Computed values

PET-OMat-S (machine-learned potential) run on MnCo3 (Pmmm), (110) surface, 4.0 Å film (remark: doubtful: the cells may differ in a second way, such as a distortion that only some of them made, so their differences needn't come from the stated change) finished: specific surface energy = 2.14 J/m2
GFN1-xTB (tight binding) run on HfSi2N4 (Pm, No. 6) finished: V/N = 12.6 Å3/atom
GGA-PBE run on Sn2Si2GeC3 (R3m, No. 160) finished: calculated E_g = 0.00 eV
GGA-PBEsol run on Pt finished: electronic density of states near the Fermi level (within about 0.4 eV) = 1.488 states/eV per atom
PBE+D3(BJ) run on BiSbSeTe2 (R3m), sheet, 3 layers finished: average nearest-neighbor distance = 3.014 Å, thickness between the outermost atoms = 26.90 Å, average interlayer spacing = 9.880 Å
PBEsol+D3(BJ) run on ordered Mg0.75Zn0.25O (Pm-3m, No. 221) finished: formation energy referenced to the Fm-3m phases of ZnO and MgO = -16.34 meV/atom
GGA-PBEsol run on Ru3Ga4 (P-1), neutral Ru vacancy (10-fold site), 35-atom cell, Ga-rich finished: defect formation energy = 0.78 eV
r²SCAN run on (010)-oriented LiCaN surface (Pnma, No. 62), 7.3 Å film finished: specific surface energy = 1.08 J/m2